Computed values

Task: estimate the r²SCAN on HSE06 geometries result for a nearest-neighbor In_Hf–Vac_O pair in monoclinic HfO₂ (P2₁/c) (charge -2, spin 1/2, on the O site with 3 Hf at a mean 2.08 Å, about C1 symmetry, nucleus: Hf with 7 O at 2.04 to 2.26 Å, 3.57 Å from the atom with the most spin) (remark: hardly checked against measurements for such a metal; the orbital term is left out, and may be large; the isotropic part lacks core polarization).
Answer: Hf-177 isotropic HFCC 8.46 MHz and axial part (A∥ − A_iso)/2 of the ¹⁷⁷Hf hyperfine tensor -0.33 MHz